1. methylated amorphous SiO$_{2}$ as a model for SiOCH, with 2.8 Si–CH$_{3}$ nm⁻² and 1.4 OH nm⁻², inhibitor layer of CF3COOH (bound by CF3COOH + OH* → C2O2F3* + H2O), 1.45 nm² cell: ωB97M-V//r2SCAN+rVV10 (remark: r2SCAN+rVV10 missed its lab check on layers' densities and losses; another form might fill its gaps; one patch of a glass that a learned potential made; the slab may have a lower form; this layer may not form) reaction energy per newly adsorbed molecule as the surface density rises from 0 to 0.7 molecules/nm² -0.07 eV, reaction energy per newly adsorbed molecule as the surface density rises from 0.7 to 1.4 molecules/nm² 0.81 eV
2. reaction CoCp2* + H* → Co(Cp)* + CpH* on Co/Si-terminated CoSi(100): r2SCAN+rVV10//rev-vdW-DF2 (remark: this method puts whole depositions too far uphill; the energy of spin polarization is rev-vdW-DF2's; the slab's lower magnetic state isn't used) ΔE$_{rxn}$ (species adsorbed separately) -2.17 eV
3. clean Ge(001)-(2×1) surface, neutral P atom on Ge's site, 1.28 nm² cell: r2SCAN+rVV10 average P–host bond length for P in the sixth atomic layer 2.42 Å, mean length of the P atom's bonds to the host (in the ninth atomic layer) 2.42 Å
4. zinc-blende InSb (F-43m), Zr on In's site: HSE06 + a hydrogenic model with r2SCAN's band mass (remark: an unsure finite-size correction; spin-orbit coupling matters here, and is left out; less sure for a partly filled d or f shell; this method missed its lab check) (0/+1) donor level above the valence band 0.36 eV, (0/+1) donor level below the conduction band 0.00 eV
5. amorphous HfO2 with 6.7 OH per nm², reaction PCl3 → PCl2* + Cl*, 1.19 nm² cell, gas at 10 Pa: transition-state theory on ωB97M-V//r2SCAN+rVV10 (remark: r2SCAN+rVV10 missed its lab check on sticking probabilities; an unconfirmed saddle; one patch of a glass that a learned potential made; other bonds change too; with estimated vibrations) Arrhenius activation energy of the surface reaction starting from the adsorbed state at 250 °C 0.44 eV, decadic logarithm of the rate coefficient in s⁻¹ for reaction out of the adsorbed state at 250 °C 6.6, log10 of the rate constant of the reverse reaction in s⁻¹ at 250 °C -4.8, log10 of the forward rate per site in s⁻¹ at 250 °C, ignoring the reverse reaction 1.9
6. elementary step H$_{2}$* + Cl* ⟶ HCl* + H* on Cl-precovered Rh(111) at 7.0 Cl per nm², 1.01 nm² cell: RPBE//rev-vdW-DF2 (remark: it binds differently on the clean surface; the clean surface's value is doubtful) transition-state energy relative to that on the clean surface, both referenced to the gas phase 1.19 eV
7. gas-phase reaction HfI4 + SiH(OSiH3)3 → Hf(Si(OSiH3)3)I3 + HI, second reactant: a molecular model of a hydride; surface modeled: silica: transition-state theory with Eckart tunneling on r2SCAN-D4//ωB97X-D3(BJ) (remark: not checked against measurements; another of the model's groups binds in the highest saddle, which may lie too low) log₁₀[k$_{∞}$(100 °C)/(cm³ molec⁻¹ s⁻¹)] -42.3, log₁₀[k$_{∞}$(200 °C)/(cm³ molec⁻¹ s⁻¹)] -36.6, log₁₀[k$_{∞}$(300 °C)/(cm³ molec⁻¹ s⁻¹)] -32.9, log₁₀[k$_{∞}$(400 °C)/(cm³ molec⁻¹ s⁻¹)] -30.2
8. the aqueous cleavage of the Si-O bond of Si(CH3)2F-OSiH3 (a cluster model of a low-k organosilicate) by OH⁻, 3 further explicit waters, etchant at 1 mol/L, associative path: PBE0-D3(BJ)/SMD//B3LYP-D4 (remark: this method missed its lab check; the change with temperature is unreliable) log10(k$_{Eyring}$/s⁻¹) per bond at 80 °C with 1 mol/L etchant 3.3
9. amorphous oxide with a metal composition of In:Ga:Zn = 1:2:1, In atom (neighbours O at 2.12, 2.15, 2.17 and 2.27 Å; nearest metal Zn at 3.16 Å; 1.84 Å from the defect) with the most spin in its sphere at an O vacancy (charge +1; the missing O was bonded to 1 In and 2 Zn; nearest metals Zn at 1.8 Å, In at 1.8 Å, Zn at 1.9 Å, Ga at 3.5 Å and Ga at 3.7 Å): DFT-r2SCAN (remark: a learned potential made the glass; this form is never the stable one in HSE06) local s spin magnetization inside the PAW sphere 0.134 electrons, p spin population ρ$_{p}$ inside the atom's PAW sphere 0.068 electrons, l = 2 spin population in the atom's PAW augmentation sphere 0.006 electrons
10. amorphous InGaZnO4 (cooled at 3 K/ps), O atom (bonded to 3 In and 1 Ga; 2.76 Å from the defect) at interstitial H (charge -1; as H on metal; nearest metals Zn at 1.7 Å, In at 2.0 Å, Ga at 2.4 Å, Zn at 3.0 Å and Ga at 3.1 Å): DFT-r2SCAN (remark: not checked against measurements; a learned potential made the glass; usually not the lowest form at this charge; without the cell's charged background, about 0.2 eV higher per unit of positive charge; with the core hole its sign may differ) initial-state O 1s binding energy relative to the average for oxygen in the defect-free film 0.20 eV, ΔE$_{B}$(O 1s, initial state) with respect to the same site in the defect-free cell -0.23 eV
11. gadolinium-doped wurtzite GaN (16.7% of cation sites), (0001) film at 0% biaxial strain, one quasi-random Ga40Gd8N48 cell: r2SCAN+rVV10 density ρ 6.613 g/cm3, effective frequency of polar phonons polarised perpendicular to c 510 1/cm, effective polar optical phonon frequency parallel to the c axis 461 1/cm
12. gaseous triethoxyarsine (As(OEt)3), As atom (bonded to 3 O), isolated molecule: r2SCAN on r2SCAN+rVV10 geometries atoms-in-molecules (AIM) charge on As in the ground state 1.69 e, As Bader charge (core-hole state, incl. hole charge) 1.82 e
13. pristine W(110), (benzene)(1,3-cyclohexadiene)ruthenium adsorbed, 1.13 nm² cell: transition-state theory on rev-vdW-DF2//r2SCAN+rVV10 (remark: this method missed its lab check on desorption; crowded by its periodic images; the adsorbed molecule has a nearly broken bond) Arrhenius desorption activation energy of the intact molecule at 250 °C 4.78 eV, lg(k$_{des}$/s⁻¹), molecular desorption, T = 150 °C -37.0, lg(k$_{des}$/s⁻¹), molecular desorption, T = 250 °C -26.1, lg(k$_{des}$/s⁻¹), molecular desorption, T = 350 °C -18.8, lg(k$_{des}$/s⁻¹), molecular desorption, T = 450 °C -13.5
14. bond-breaking step NH$_{3}$* → NH$_{2}$* + hydrogen adatom on molybdenum (110) with a preadsorbed N(CH$_{3}$)$_{2}$ density of 2.7 nm⁻², 1.12 nm² cell: harmonic transition-state theory on rev-vdW-DF2 (remark: this method missed its lab check on clean surfaces' barriers; any barrier to entering the layer is left out) log10(s$_{r}$) at 300 °C, with s$_{r}$ the reactive sticking coefficient without blocking by the layer -0.2
15. gaseous PH(NMe2)⁺, singlet, cation of: (dimethylamido)hydridophosphorus: ωB97X-D3(BJ) P–H distance (center to ligand) 1.419 Å, P–N interatomic distance 1.597 Å, H-P-N bond angle 97 deg
16. Ni(110) slab, initially bare, with H surface coverage of 23.6 atoms per square nanometre, 0.68 nm² cell: r2SCAN+rVV10 (remark: its electronic state is in doubt) number of broken back bonds per cell 0.0
17. SiH$_{2}$Br$_{2}$* on TiSi$_{2}$(131) (C54 phase, Si/Ti termination, cell with a < b < c): rev-vdW-DF2 (remark: an adsorbate has partly split; some starts fell apart, so it may be short-lived) ΔZPVE on adsorption -0.03 eV, q$_{ads}$ (Bader) -0.99 e, ΔΦ$_{ads}$ at an area of 1.11 nm² per adsorbate 0.20 eV, highest harmonic vibrational frequency of the adsorbate 2132 1/cm
18. amorphous oxide with a metal composition of In:Ga:Zn = 2:1:3, O atom (bonded to 1 In, 1 Ga and 1 Zn; 2.91 Å from the defect) at interstitial H (charge -1; as H on metal; nearest metals Zn at 1.7 Å, In at 2.0 Å, Zn at 3.0 Å, In at 3.0 Å and Zn at 3.5 Å): HSE06 on r2SCAN geometries (remark: such values missed their lab check; a learned potential made the glass; usually not the lowest form at this charge) ¹⁷O quadrupolar coupling constant C_Q 4.94 MHz
19. dissociative attachment process e + SbCl$_{2}$ → Cl + SbCl⁻ in the gas phase: B2GP-PLYP-D3(BJ)//ωB97X-D3(BJ) (remark: not checked against measurements) thermodynamic threshold energy at 0 K 1.70 eV
20. monoclinic ZrO2 (P21/c), C on O's site next to Mg on Zr's site, charge +4, at a 3-fold site of O, C1 symmetry, local vibrational mode: the highest of 3: DFT-r2SCAN proportion of the vibrational mode's kinetic energy localised on the carbon of the defect 0.72, fractional contribution to the kinetic energy of the mode from one oxygen atom located 1.26 Å from the defect carbon 0.18, fractional contribution to the kinetic energy of the mode from one oxygen atom located 1.27 Å from the defect carbon 0.09
21. β-Si$_{3}$N$_{4}$ (0001) surface with NH$_{2}$ and NH densities of 6.0 and 6.0 nm⁻², respectively, reaction N-H* + B2H6 → N-B2H5* + H2 (first ligand exchange), 1.50 nm² cell: rev-vdW-DF2//r2SCAN+rVV10 (remark: not checked against measurements) reactant adsorption energy (negative if bound) -0.30 eV, energy of reaction from isolated reactants to isolated products, at the best site identified -1.29 eV
22. the gas-phase reaction Li(thd) → Li + thd, thd: 2,2,6,6-tetramethyl-3,5-heptanedionato: r2SCAN-D4//PBE0-D3(BJ) (remark: not checked against measurements) enthalpy of bond dissociation at 298 K 475.6 kJ/mol
23. Cu (Fm$\bar{3}$m, cubic), In solute–vacancy exchange jump into a neighboring Cu site, 2.53 Å jump with fractional vector 0, 0.5, 0.5: DFT-r2SCAN (remark: not checked against measurements) saddle-point energy relative to the initial state 0.39 eV
24. surface reaction I2* → 2 I* over the Si-terminated (111) plane of NiSi$_{2}$: harmonic transition-state theory on optB88-vdW//rev-vdW-DF2 (remark: the same calculation in rev-vdW-DF2 missed its lab check on barriers; no saddle was found on the path) log10 k$_{b}$ (s⁻¹ per site, unit coverages) at 300 °C -3.2, log10 of the fraction of gas-phase collisions with the surface that lead to reaction at 300 °C 0.0